Q: What does PET-OMat-S (machine-learned potential) give for Hf2VO6 in P-3m1?
A: The elastic constant C44 is 175.0 GPa, the Poisson's ratio (Hill average) is 0.298, the longitudinal speed of sound in a polycrystal is 6.664 km/s, the transverse speed of sound in a polycrystal is 3.574 km/s and the elastic Debye temperature is 544.9 K.

Task: estimate the DFT-PBE result for rock salt ZrN.
Answer: elastic constant C44 116.2 GPa, Poisson's ratio (Hill average) 0.254, longitudinal speed of sound in a polycrystal 7.878 km/s, transverse speed of sound in a polycrystal 4.523 km/s and elastic Debye temperature 650.9 K
Measurements on it find a C44 of 138 GPa (rock salt), a Poisson's ratio of 0.25 and a Debye temperature of 515 K (B1, calorimetric, computed per mole of metal atoms, not per mole of all atoms, low-temperature specific heat).

Q: What does PET-OMat-S (machine-learned potential) give for Fe3TlSe3 in P63/m?
A: The elastic constant C44 is 8.51 GPa, the Poisson's ratio (Hill average) is 0.341, the longitudinal speed of sound in a polycrystal is 2.413 km/s, the transverse speed of sound in a polycrystal is 1.187 km/s and the elastic Debye temperature is 142.0 K.

Q: What does PET-OMat-S (machine-learned potential) give for Pb5SSe4 in R-3m?
A: The elastic constant C44 is 36.93 GPa.